First-principles data

[r²SCAN] h-BN [P63/mmc], Al on B's site next to N on B's site, at the measured lattice, charge +2 (remark: such values missed their lab check, which had only other elements): initial-state B 1s core-level binding energy shift relative to the pristine crystal for an atom 4.2 Å from the defect center = 2.37 eV